Task: estimate the rev-vdW-DF2//r2SCAN+rVV10 result for the etch step (*O)2SiF2 + HCOOH(g) → (*O)SiF2(OCHO) + *OH (HCOOH breaking the Si-O back bond; once the site has reacted with 1 HF) on amorphous SiO2 surface bearing 4.1 OH per square nanometer (at the Si that starts bonded to F at 1.57, F at 1.58, O at 1.60 and O at 1.61 Å, whose 1.61 Å bond breaks, 1.45 nm² cell) (remark: r2SCAN+rVV10 missed its lab check on barriers; one patch of a glass that a learned potential made; one site of one small amorphous model; the surface is metastable, as it has a lower form).
Answer: activation energy from the adsorbed state 0.89 eV, TS energy relative to isolated reactants 0.23 eV and backward barrier 0.09 eV

Task: estimate the DFT (PBEsol) result for the band of the Si-H stretch of SiH bonded to three Si (2 modes per cell) at the reacting site after the step Cl* + H* → HCl(g) (at two bonded surface atoms (Si-Cl and Ge-H)) on otherwise H-passivated (110) surface of Si (1.3 nm² cell) (remark: the product may have lower forms).
Answer: mean internuclear distance r of the bonds taking part in the stretch 1.509 Å

Task: estimate the transition-state theory on rev-vdW-DF2//r2SCAN+rVV10 result for bis(tert-butylimido)bis(dimethylamido)molybdenum adsorbed on a full inhibitor layer of bis(dimethylamino)dimethylsilane (bound by SiMe2(NMe2)2 → SiC4H12N* + C2H6N*; 1.1 per nm²), less one molecule per cell, on bare TiN(100) surface (1.78 nm² cell, gas at 10 Pa) (remark: not checked against measurements; with estimated vibrations).
Answer: log10 of the equilibrium fractional coverage by the intact molecule at 250 °C, ignoring reactions 0.0

Task: estimate the DFT (r2SCAN) result for an O atom (of a hydroxyl; neighbours Zn at 1.94 Å (which has 4 O), In at 2.15 Å (5 O), In at 2.30 Å (5 O); H at 1.016 Å; 1.02 Å from the defect) at interstitial H (charge +1; as a hydroxyl; nearest metals In at 2.5 Å, Ga at 2.5 Å, Zn at 2.5 Å, In at 2.5 Å and In at 3.0 Å) in amorphous-phase InGaZnO4 (remark: such values missed their lab check; a learned potential made the glass; the sign means little, as η is near 1).
Answer: ¹⁷O C_Q 3.72 MHz and ηQ 1